## AlMoNbTi (No. 99), (110)-oriented surface, 4.6-Å-thick slab
v2-sregTM results
average DOS within approximately ±0.2 eV of the Fermi level: 1.279 states/eV per atom

## Al6CoRu5 (No. 123)
TM results
average DOS within approximately ±0.4 eV of the Fermi level: 0.711 states/eV per atom